crystal, space group, system, expt., method, remark, result
HfTiNi2Si2, Pmn21, "(100) surface, 7.4 Å film", -, r2SCAN, -, theoretical band gap 0.00 eV
LiZrNiIn, F-43m, "neutral In-on-Ni antisite, 32-atom cell, from the pure elements", -, r2SCAN+rVV10, -, formation energy 2.68 eV
La3AuGa3Ge2 (lanthanum gold gallium germanide), P31m, "Hg_Au center, sublattice concentration 1/6", -, r2SCAN, -, density of states within about 0.4 eV of the Fermi level 0.456 states/eV per atom
Na4AlGaF10 (sodium aluminum gallium fluoride), C2/m, -, -, PBEsol, doubtful: it relaxed to a cell whose proportions differ from the given one's by over 8%, hole mass (harmonic mean over directions) 3.852 m_e; energy of mixing from Na2AlF5 and Na2GaF5 in the Immm structure 0.524 meV/atom
CaTi2O4 (calcium titanium oxide), Cmcm, "Lu_Ca center, sublattice concentration 1/6", -, PET-OMat-S (machine-learned potential), -, substitution energy -0.21 eV
Nb3Au2, I4/mmm, "(110) surface, 7.2 Å film", -, r2SCAN, -, mean distance to the nearest neighbour 2.775 Å; distance between the film's outermost nuclei 4.958 Å; shortest distance between two atoms 2.722 Å
PbO (lead oxide), P63mc, -, PbO (phase not stated): band gap = 2.0 eV (indirect), r2SCAN+rVV10, -, theoretical band gap 1.83 eV
Co6BSn2(111) surface, Fm-3m, 17.2 Å thick film, -, SevenNet-0 (machine-learned potential), -, surface energy 1.38 J/m2
Al2S3 (aluminum sulfide), C2/m, "(100) surface, 22.3 Å thick film", -, LAK, doubtful: it includes the strain energy of another functional's geometry, surface energy 0.20 J/m2
Mo2CoNiSi2 (molybdenum cobalt nickel silicide), R3m, -, -, PET-OMat-S (machine-learned potential), -, formation energy -0.08 eV/atom
La2PSe, C2/c, -, -, r2SCAN, -, theoretical band gap 0.00 eV
Hf4ZrSSe9, P3m1, "Zr_Hf^× center (site 2 of 4), 45-atom supercell, elemental reference states", -, HSE06+D3(BJ), doubtful: it includes the strain energy of another functional's geometry, formation energy -0.04 eV
Cs2LiPO4, Cmc21, "V_Cs^× center (7-fold site), 32-atom supercell, elemental reference states", -, SevenNet-l3i5+D3(BJ) (machine-learned potential), -, formation energy 3.70 eV
Hf5C4N, I4/m, "(100) surface, 10.9 Å film", -, HSE03, doubtful: it includes the strain energy of another functional's geometry, surface energy 2.43 J/m2
AgIn3Sn2S8 (silver indium tin sulfide), R3m, "P_Sn center (6-fold site), sublattice concentration 1/4", -, HSE06, -, density of states within about 0.4 eV of the Fermi level 0.087 states/eV per atom
Sr4N2HBr, R-3m, "neutral Sr vacancy (3-fold site), 32-atom cell", -, BLYP+D3, -, net spin moment of the cell 1.994 μB; largest spin moment on one atom 0.621 μB